Computed values

Crystal & Symmetry & System & observed & Functional & Result \\
\hline
Na6AsPS8 & P-4 & neutral As-on-S antisite (next to 1 P), 32-atom cell & - & DFT (PBEsol) & total magnetization of the cell 0.999 Bohr magnetons; largest single-site spin moment (m$_{max}$) 0.315 Bohr magnetons \\
ScYAlN$_3$(11$\bar{2}$0) surface & No. 156 & thickness t = 7.9 Å & - & DFT-LDA & γ$_{surf}$ 2.46 J/m² \\
TiO$_2$(11$\bar{2}$0) surface & No. 180 & thickness t = 6.7 Å & TiO2 (phase not stated): ionisation energy 7.3 eV & DFT (PBE) & E$_{vac}$ − E$_{VBM}$ 6.84 eV \\
Al4PAs2Sb & P-42m & neutral As-on-P antisite, 64-atom cell, from the pure elements & - & DFT (PBE) & defect formation enthalpy ΔH$_f$ 0.18 eV \\